Calculated properties

Q: What does rev-vdW-DF2 give for the reaction P(CH3)2* → PCH3* + CH3* on Cu(111) (remark: this method missed its lab check)?
A: The activation barrier from the adsorbed reactant is 1.28 eV.

Q: What does rev-vdW-DF2 give for the cleavage of adsorbed SiF2N(CH3)2 into adsorbed SiFN(CH3)2 and one F adatom on the Si-terminated (021) face of TiSi2 in the C49 structure (lattice constants ordered a < c < b) (remark: this method missed its lab check)?
A: The activation barrier from the adsorbed reactant is 0.53 eV.

Task: estimate the rev-vdW-DF2 result for Mo(CH2CHCH2)* → Mo(CH2CHCH)* + H* on Mo(110) (remark: this method missed its lab check).
Answer: activation barrier from the adsorbed reactant 0.83 eV

Q: What does optB88-vdW//rev-vdW-DF2 give for the dissociation of adsorbed SiF3 into adsorbed SiF2 and F on Ni/Si-terminated NiSi(010) (b < a < c setting) (remark: the same calculation in rev-vdW-DF2 missed its lab check)?
A: The activation barrier from the adsorbed reactant is 0.41 eV.

Q: What does RPBE//rev-vdW-DF2 give for the elementary step cyclo[CCH(O)CHCHCHCH2]* → cyclo[CCH(O)CHCHCHCH]* + H* on the Rh(211) surface?
A: The activation barrier from the adsorbed reactant is 0.87 eV.

Q: What does optB88-vdW//rev-vdW-DF2 give for the surface reaction CH2CC_ads → CHCC_ads + H_ads on IrAl(110), Al/Ir termination (remark: the same calculation in rev-vdW-DF2 missed its lab check)?
A: The activation barrier from the adsorbed reactant is 1.24 eV.

Q: What does rev-vdW-DF2 give for the reaction Ta((CH3)3CNH2)N* → TaN* + (CH3)3CNH2* on N-terminated ε-TaN(10-11) (remark: this method missed its lab check)?
A: The activation barrier from the adsorbed reactant is 1.66 eV.

Task: estimate the optB88-vdW//rev-vdW-DF2 result for the reaction AlF2I* → AlFI* + F* on Al/Co-terminated CoAl(110) (remark: the same calculation in rev-vdW-DF2 missed its lab check; a pose with a barely broken bond is lower).
Answer: activation barrier from the adsorbed reactant 0.64 eV

Task: estimate the r2SCAN+rVV10//rev-vdW-DF2 result for the elementary step CHNH2* → CNH2* + H* on the Si-terminated (210) surface of HfSi (cell with b < c < a) (remark: the same calculation in rev-vdW-DF2 missed its lab check).
Answer: activation barrier from the adsorbed reactant 1.20 eV

Q: What does optB88-vdW//rev-vdW-DF2 give for the reaction SiH3I* → SiH3* + I* on Si-terminated TiSi(210) (axes b < c < a) (remark: the same calculation in rev-vdW-DF2 missed its lab check; it probably has a faster way to split)?
A: The activation barrier from the adsorbed reactant is 0.00 eV and the energy of the transition state relative to the gas-phase reactant is -1.68 eV.

Q: What does r2SCAN+rVV10//rev-vdW-DF2 give for the reaction Mo(cyclo[CCHCHCHCHCH])(C6H6)* → Mo(C6H6)* + cyclo[CCHCHCHCHCH]* on Si-terminated tetragonal MoSi2(112) (remark: the same calculation in rev-vdW-DF2 missed its lab check; the path may rise further; only an estimate, as no saddle converged)?
A: The activation barrier from the adsorbed reactant is 0.77 eV.

Task: estimate the optB88-vdW//rev-vdW-DF2 result for decomposition of adsorbed CH3N(C)CH2CO to adsorbed CH3N(C)CH2 and adsorbed CO on the Ni(111) surface (remark: the same calculation in rev-vdW-DF2 missed its lab check).
Answer: activation barrier from the adsorbed reactant 0.60 eV